First-principles data

Compound & Space group & Method & Lattice parameter a [Å] & Length of lattice vector c [Å] & lab value \\
\hline
AlB2-type MgB$_2$ & P6/mmm & PBE0 & 3.074 & 3.490 & a = 3.086, c = 3.522 Å (hexagonal) \\